Simulation summary

[PBEsol] Ni₃Al in Pm3̄m, No. 221, random distribution of aluminum vacancies, 23% of Al sites or 5.8 defects per 100 total sites, initial magnetic moments parallel: mass density = 7.76 g cm⁻³, volume change relative to the perfect crystal with the same number of lattice sites (uncertainty at least 0.5 percentage points) = -2.9 %
[LAK on r2SCAN geometries] amorphous In-Ga-Zn-O (In:Ga:Zn = 2:1:2), O atom (bonded to 3 In and 1 Zn at 2.06 to 2.19 Å), defect-free quenched configuration #5 (remark: such values missed their lab check; a learned potential made the glass): ¹⁷O quadrupole coupling constant (C_Q) = -2.47 MHz
[transition-state theory on HSE06-D3(BJ)//r2SCAN+rVV10] Cl/Ge(001)-(2×1), Cl-covered everywhere but the reaction site, reaction CH3* + H* → CH4(g) (recombinative desorption) at the two atoms of one dimer (Ge-CH3 and Ge-H), surface cell area 2.56 nm² (remark: r2SCAN+rVV10 missed its lab check on barriers): log10 k_IS→TS (k in s⁻¹, IS = start of the path) at 300 °C = -6.8, log10 k_IS→TS (k in s⁻¹, IS = start of the path) at 400 °C = -3.7, log10 k_IS→TS (k in s⁻¹, IS = start of the path) at 500 °C = -1.4
[r2SCAN+rVV10] Nb5 cluster adsorbed on monolayer MoTe₂, most stable configuration found, no reaction with the surface (remark: this method missed its lab check): formation energy per metal atom (reference: bulk metal) = 2.54 eV, per-atom atomization energy of the supported cluster, to free atoms and the bare surface = 4.22 eV
[r2SCAN] a-Ga-Zn-O (cation ratio Ga:Zn = 2:1), Zn atom (neighbours O at 1.87, 1.95, 1.97 and 2.04 Å; nearest metal Ga at 2.95 Å; 4.42 Å from the defect) at an O vacancy holding one H (charge 0; as H on metal; the missing O was bonded to 3 Ga; nearest metals Ga at 1.7 Å, Ga at 2.0 Å, Ga at 2.0 Å, Zn at 3.5 Å and Ga at 3.5 Å) (remark: not checked against measurements; a learned potential made the glass; the isotropic part lacks core polarization; this form is never the stable one in HSE06): ⁶⁷Zn Fermi contact coupling constant = 19.1 MHz, smallest-magnitude principal value of the ⁶⁷Zn hyperfine tensor = 18.1 MHz, ⁶⁷Zn hyperfine principal value (intermediate in magnitude) = 18.6 MHz, principal ⁶⁷Zn hyperfine coupling constant of largest magnitude = 20.7 MHz
[HSE06 on r2SCAN geometries] MgZnO2 (Pmc21) with Sn on 12.5% of the Zn sites (2.6×10²¹ cm⁻³), ordered alloy, periodic array of neutral dopants, at the undoped r2SCAN lattice, no spin-orbit coupling (remark: not checked against measurements; the host is distorted throughout the cell; the conduction band edge is ill-defined): dopant-induced shift of the lowest CBM sublevel = -2.397 eV, unfolded spectral weight of the lowest component of the split conduction band minimum = 41 %, ΔE of the second-lowest split CBM level (doped minus undoped) = 1.052 eV, spectral weight of the second-lowest level formed by splitting of the conduction band edge E_c = 53 %
[HISS] monoclinic ZrO₂, substitutional Cl on the O site, O sublattice position coordinated by 3 Zr atoms, mean separation 2.09 Å, total spin magnetization 1 μB (charge state 0), 0 μB (charge state -1) (remark: this method missed its lab check): acceptor ionization energy (0/-1) = 5.97 eV, transition level ε(0/-1) measured down from the CBM = 0.17 eV
[PBEsol] cation-codoped polar orthorhombic HfO₂ containing Ba (3.12% of cation sites) and Mo (3.12% of cation sites), cell and ions relaxed to zero stress, single Hf₃₀BaMoO₆₄ SQS cell, single-domain state, 1 along the long axis, 3 along P measured from the fluorite phase (remark: not checked against measurements): stiffness coefficient C44 = 84 GPa, stiffness coefficient C55 = 80 GPa, stiffness coefficient C66 = 118 GPa
[rev-vdW-DF2] SiH₂I on the Si-terminated (111) surface of NiSi₂ precovered with 7.8 Cl/nm², 1.15 nm² surface supercell (remark: the surface itself rearranges): nearest-neighbor distance from adsorbate Si to surface Si = 2.45 Å, d_max(Si-H) within the adsorbate = 1.49 Å, Si-I bond length of the adsorbed species = 2.48 Å
[r2SCAN on HSE06 geometries] monoclinic HfO₂ in P2₁/c, No. 14, substitutional Tc on the Hf site, charge -2, spin 1/2, about C1 symmetry, nucleus: Tc with 6 O at 2.07 to 2.33 Å, part of the defect and with the most spin: ∫(ρ↑ − ρ↓) dV over the atom's Voronoi cell = 0.889 electrons
[LDA] perovskite SrZrO₃ with 1 N and 1 F both substituting for O per 8 formula units, most favorable arrangement found, cell and ions relaxed, space group P1, pseudo-cubic axes with a ≤ b ≤ c, monodomain fixed-strain response at 0 K (remark: not checked against measurements; the cell is polar, so this may be a frozen ferroelectric's response): a-axis relative permittivity between −1 and +1 MV/cm = 32.9, P(1 MV/cm) − P(0) along a in the stiffer sense = 2.82 μC cm⁻², energy stored per unit volume at 1 MV/cm along a, in the less easily polarised sense = 1.41 J/cm³, change in a-axis polarization from 0 to 1 MV/cm for the field polarity with the larger response = 2.82 μC cm⁻², W_st (1 MV/cm, E ∥ a, softer sense) = 1.42 J/cm³
[ωB97X-D3(BJ)] gaseous Pt(CH3)3Br: permanent dipole moment = 4.52 D